DFT results

At the HSE06 level, Ir_Be in bromellite (beryllium oxide) shows a minimum Ir–O interatomic distance in charge state -3 of 1.98 Å, a magnitude of the Ir displacement from its lattice site for defect charge -3 of 0.55 Å, a minimum Ir–O interatomic distance in charge state -5 of 2.17 Å and a magnitude of the Ir displacement from its lattice site for defect charge -5 of 0.06 Å.
According to PBEsol on r2SCAN geometries, dissolved Be in NbSi2 (space group P6222) (rich limits set by the pure elements or spontaneous vacancies, ignoring other compounds) (remark: not checked against measurements) has a Q_int (equilibrium, Nb-rich, from the most stable site) of 3.07 eV and a Q_int (equilibrium, Si-rich, from the most stable site) of 2.08 eV.
At the r²SCAN level, Ge impurity in the Σ17 (410)/[001] symmetrical tilt grain boundary of fcc Cu (substitutional at the most open Cu site, one solute per 0.79 nm²) (remark: this method missed its lab check) shows a solute binding energy relative to a substitutional site in bulk Cu, negative if bound of -0.15 eV.
At the PBEsol level, niobium cluster (n = 6) on a bare alpha-phase Al2O3(0001) substrate (without surface reaction) (remark: the same calculation in r2SCAN+rVV10 missed its lab check; the flat form isn't level) shows a relative energy of the upright or heaped isomer with respect to the flat-lying isomer of -0.17 eV.